DFT results

We ran HSE06 on r2SCAN geometries on a Zn atom (bonded to 4 O; 3.45 Å from the defect) at interstitial H (charge -1; as a hydroxyl; nearest metals Zn at 2.5 Å, Ga at 2.5 Å, In at 2.6 Å, In at 2.7 Å and Zn at 3.0 Å) in reduced-density amorphous InGaZnO4 (ρ = 5.24 g cm⁻³) (remark: such values missed their lab check; a learned potential made the glass; metals trap two of the electrons, and in HSE06 such forms are almost never as stable as charge +1; includes a lasting rearrangement of the glass) and found that its ⁶⁷Zn C_Q is 10.4 MHz.